Simulation summary

## PdIn [R-3m]
r²SCAN results
resistivity times mean free path, ρλ (in the basal plane): 11.64 10⁻¹⁶ Ω m²
resistivity times mean free path, ρλ (along c): 7.811 10⁻¹⁶ Ω m²
energy relative to the P213 structure: 146.8 meV/atom

## ScRhAgAu [No. 47]
r²SCAN results
electron-phonon coupling constant λ: 0.082
electrons' mean free path at 300 K: 44.53 nm

## Pb4SSe2Te [No. 65]
r²SCAN results
remark: doubtful
electron effective mass: 0.15 m_e

## Zr2SSeTe2 [No. 156], P = 0.5 GPa
rVV10 results
density of states within about 0.2 eV of the Fermi level: 0.244 states/eV per atom

## HgGa2Se4 (mercury selenogallate) [No. 111]
TM results
volume: 25.5 Å³/atom

## RbMgH2F [No. 123], [110] axis strained uniaxially by +0.75%
GGA-PBEsol results
lowest optical phonon at the zone centre (negative if imaginary): 154.1 cm⁻¹
mean electronic relative permittivity: 3.119
long-wavelength refractive index (mean over directions): 1.766

## BaRhSi3 [No. 42]
GGA-PBEsol results
computed band gap: 0.00 eV

## BaPdInGa [No. 160]
WC results
density of states within about 0.2 eV of the Fermi level: 0.749 states/eV per atom
mean Fermi velocity: 4.105 10⁵ m/s